formula, symmetry, case, method, remark, surface energy [J/m2]
TiCoSi4, Amm2, "(010) surface, 3.5 Å film", MACE-MPA-0 (machine-learned potential), -, 1.27
rhombohedral BiAlO₃(11-20), No. 161, 5.4 Å thick film, PBE+D3(BJ), doubtful: it includes the strain energy of another functional's geometry, 1.17
NbWMo2, Cmm2, "(010) surface, 6.8 Å film", DFT-PBE, -, 2.88
tantalum(V) oxide (Ta₂O₅), No. 59, "(010) surface plane, 13.1 Å thick film", PET-OMAD-S (machine-learned potential), doubtful, 0.77
titanium vanadium oxide (TiVO₄), No. 65, "(100) surface plane, 12.9 Å thick film", DFT-PBE, doubtful: it includes the strain energy of another functional's geometry, 0.22
platinum nickel silicide (PtNiSi₂), No. 26, "(010) surface plane, 17.4 Å thick film", DFT-PBE, doubtful: it includes the strain energy of another functional's geometry, 1.97
ordered Sb₂Te₁.₅Se₁.₅(010), No. 8, 4.1 Å thick film, DFT-PBE, doubtful: it includes the strain energy of another functional's geometry, 0.15
TaNbP2, Pmm2, "(110) surface, 8.2 Å film", DFT-PBEsol, -, 2.57
HfSi4C5, I-4, "(100) surface, 14.1 Å film", DFT (LDA), doubtful: it includes the strain energy of another functional's geometry, 3.85
GaBNSb(11-20), No. 156, 6.9 Å thick film, PET-MAD-S 1.6 (machine-learned potential), -, 0.18
Al₂NP(11-20), No. 160, 10.3 Å thick film, rSCAN, doubtful: it includes the strain energy of another functional's geometry, 0.41
Ruddlesden-Popper distrontium titanate(001), -, 18.8 Å thick film, DFT-PBE, doubtful: it includes the strain energy of another functional's geometry, 0.61